DFT results

| Crystal | Case | Functional | Remark | Optical dielectric constant along the a axis | ε∞ (E ∥ b) | Clamped-ion dielectric constant in the c direction |
|---|---|---|---|---|---|---|
| RP-structured Sr4Ti3O10 | (001) film at +1% biaxial strain, space group Fmm2, the ideal Ruddlesden-Popper cell's axes a ≤ b | GGA-PBEsol | the same calculation in PBEsol on the r2SCAN+rVV10 structure missed its lab check; its symmetry isn't settled | 5.61 | 5.61 | 5.50 |
| MgO in the rock-salt structure with Be occupying 1 of the 16 Mg sites in the cell | (001) thin film at a biaxial misfit strain of +1%, Cm symmetry, a ≤ b in pseudocubic notation | DFT-LDA | the same calculation in PBEsol on the r2SCAN+rVV10 structure missed its lab check | 3.16 | 3.16 | 3.13 |
| TiO2 with a rutile-type crystal structure | (110) film strained 50% of the way to the lattice of WO2, space group Imma, the ideal rutile cell's axes a ≤ b | GGA-PBEsol | the same calculation in PBEsol on the r2SCAN+rVV10 structure missed its lab check | 6.70 | 6.70 | 8.46 |
| anatase TiO2 with 5 Sn for Ti in 8 formula units | one quasi-random cell, stress-free, space group P2, the ideal anatase cell's axes a ≤ b | PBEsol on r2SCAN+rVV10 geometries | this method missed its lab check | 4.80 | 4.80 | 4.82 |
| anatase TiO2 with 2 Ga for Ti and 1 W for Ti in 8 formula units | lowest arrangement found, stress-free, space group Cm, the ideal anatase cell's axes a ≤ b | DFT-LDA | the same calculation in PBEsol on the r2SCAN+rVV10 structure missed its lab check | 6.02 | 5.93 | 5.65 |
| La/V co-substituted rutile TiO2 (1 La and 1 V per 8 f.u., each replacing one Ti) | lowest-energy config. found, stress = 0, SG P1, ideal rutile axes, a ≤ b | DFT-LDA | the same calculation in PBEsol on the r2SCAN+rVV10 structure missed its lab check; the rutile cell is partly reconstructed | 5.79 | 5.74 | 6.49 |
| perovskite SrTiO3:Ba (1 Ba_Sr per 4 f.u.) | (001)-oriented film under +3% biaxial strain, space group Pm, pseudocubic axes with a ≤ b | GGA-PBEsol | the same calculation in PBEsol on the r2SCAN+rVV10 structure missed its lab check; for one orientation of the dopants | 5.43 | 5.42 | 5.95 |
| perovskite SrTiO3:Hf (1 Hf_Ti per 4 f.u.) | pseudomorphic (001) layer, equibiaxial strain +3%, crystal symmetry P2, pseudocubic axis convention a ≤ b | GGA-PBEsol | the same calculation in PBEsol on the r2SCAN+rVV10 structure missed its lab check; for one orientation of the dopants; its symmetry isn't settled | 5.18 | 5.18 | 5.48 |
| rutile cell of 8 TiO2 formula units with 2 Ti replaced with Ga and 1 O atom removed | lowest-energy config. found, stress = 0, SG P1, ideal rutile axes, a ≤ b | GGA-PBEsol | the same calculation in PBEsol on the r2SCAN+rVV10 structure missed its lab check | 5.97 | 6.06 | 6.95 |
| perovskite BaZrO3:Ca (2 Ca_Ba per 8 f.u.) | disorder represented by one SQS, zero external stress, Pmm2 space group, a ≤ b ≤ c in pseudocubic notation | PBEsol on r2SCAN+rVV10 geometries | this method missed its lab check | 4.88 | 4.87 | 4.92 |
| rutile TiO2 with 4 La for Ti and 2 O vacancies in 8 formula units | lowest arrangement found, stress-free, space group Cc, the ideal rutile cell's axes a ≤ b | GGA-PBEsol | the same calculation in PBEsol on the r2SCAN+rVV10 structure missed its lab check; the rutile cell is probably only metastable; the rutile cell is partly reconstructed | 4.91 | 4.91 | 5.17 |
| perovskite CaHfO3 | (110) film at -2% biaxial strain, space group Pnma, pseudocubic axes a ≤ b | DFT-LDA | the same calculation in PBEsol on the r2SCAN+rVV10 structure missed its lab check | 4.52 | 4.52 | 4.40 |
| anatase TiO2 with 3 Ge for Ti in 8 formula units | one quasi-random cell, stress-free, space group P2, the ideal anatase cell's axes a ≤ b | DFT-LDA | the same calculation in PBEsol on the r2SCAN+rVV10 structure missed its lab check | 5.60 | 5.60 | 5.55 |
| anatase TiO2 supercell of 8 formula units with 1 Sc and 1 P substituting for Ti | minimum-energy configuration among those tried, stress σ = 0, SG Cm, ideal anatase axes a ≤ b | GGA-PBEsol | the same calculation in PBEsol on the r2SCAN+rVV10 structure missed its lab check | 6.25 | 5.78 | 5.35 |
| MgO in the rock-salt structure with Be occupying 2 of the 16 Mg sites in the cell | Cm (No. 8), single SQS cell at zero stress, a ≤ b ≤ c in the pseudocubic setting | DFT-LDA | the same calculation in PBEsol on the r2SCAN+rVV10 structure missed its lab check | 3.14 | 3.14 | 3.16 |
| Ruddlesden-Popper Sr3Ti2O7 with Sr-site Pb substitution (x = 1/2 per formula unit) | stress-free, space group P1, the ideal Ruddlesden-Popper cell's axes a ≤ b | PBEsol on r2SCAN+rVV10 geometries | this method missed its lab check | 6.05 | 5.97 | 5.71 |
| perovskite superlattice with SrTiO3 and BaTiO3 layered parallel to the (001) plane | 3 and 1 cation planes in turn, stress-free, space group Cm, pseudocubic axes a ≤ b | PBEsol on r2SCAN+rVV10 geometries | this method missed its lab check; its symmetry isn't settled | 6.20 | 6.20 | 6.16 |
| perovskite superlattice with SrTiO3 and LaScO3 layered parallel to the (110) plane | alternating 1 and 1 cation layers, zero stress, space group P21, pseudocubic axes with a ≤ b | PBEsol on r2SCAN+rVV10 geometries | this method missed its lab check | 5.33 | 5.47 | 5.29 |
| perovskite LaErO3 | stress-free, space group Pnma, pseudocubic axes a ≤ b ≤ c | DFT-LDA | the same calculation in PBEsol on the r2SCAN+rVV10 structure missed its lab check | 4.77 | 4.77 | 4.52 |
| SrTiO3 (perovskite, 8 f.u. cell, 1 In in place of Ti, 1 F in place of O) | most stable configuration found, fully relaxed, P1 symmetry, pseudocubic a ≤ b ≤ c | DFT-LDA | the same calculation in PBEsol on the r2SCAN+rVV10 structure missed its lab check | 5.70 | 5.74 | 5.49 |
| anatase TiO2 co-doped with 2 Sc substituting for Ti and 2 interstitial H per 8 formula units | stress-free P-1 cell, most stable atomic arrangement found, axes from the ideal anatase unit cell (a ≤ b) | DFT-LDA | the same calculation in PBEsol on the r2SCAN+rVV10 structure missed its lab check | 6.27 | 5.61 | 5.23 |
| rutile cell of 16 TiO2 formula units with 2 Ti replaced with Al and 1 O atom removed | lowest arrangement found, (100) film at -2% biaxial strain, space group Cm, the ideal rutile cell's axes | DFT-LDA | the same calculation in PBEsol on the r2SCAN+rVV10 structure missed its lab check; the rutile cell can't hold a distortion that may lower it | 6.34 | 6.09 | 7.66 |
| perovskite polymorph of AgTaO3 | unstressed R-3c structure, pseudo-cubic axes ordered a ≤ b ≤ c | DFT-LDA | the same calculation in PBEsol on the r2SCAN+rVV10 structure missed its lab check | 7.07 | 7.07 | 7.13 |
| Ruddlesden-Popper Sr3Ti2O7 with 2 La for Sr and 2 Al for Ti in 2 formula units | lowest arrangement found, stress-free, space group Cmcm, the ideal Ruddlesden-Popper cell's axes a ≤ b | PBEsol on r2SCAN+rVV10 geometries | this method missed its lab check | 4.88 | 4.88 | 4.68 |